Formula; Case; Method; Remark; Quadrupole coupling eQVzz/h of ⁶⁹Ga [MHz]; Net spin on the atom (in its Voronoi cell) [electrons]
α-gallium mononitride; Mg–Al complex (Mg_Ga–Al_Ga), charge 0, spin 1/2, about C1 symmetry, nucleus: Ga with 4 N at 1.91 to 1.96 Å, 1.91 Å from the atom with the most spin, the higher in isotropic coupling's size of 2 such; PBEsol on HSE06 geometries; "may not be the lowest state of this charge; not fully relaxed; the cell is far too small for this state; not a gapped ground state in this method"; -10.0; 0.000